Compound	System	Theory	Remark	Result
SiH4 adsorbed on the CH3-precovered, Si-terminated C54-TiSi2(111) surface (10.3 CH3/nm²)	1.36 nm² cell	rev-vdW-DF2	this method missed its lab check on clean surfaces; the surface itself rearranges; the layer has a lower arrangement that the search missed; may include a further rebuilding of the surface	adsorption energy (negative if bound) -0.23 eV
wurtzite CdSe	Li interstitial	DD-RSH-CAM + a hydrogenic model with r2SCAN's band mass	a lower state may be missing; spin-orbit coupling matters here, and is left out; this method missed its lab check	transition level above valence band (+1/0) 2.09 eV; transition level below conduction band (+1/0) 0.02 eV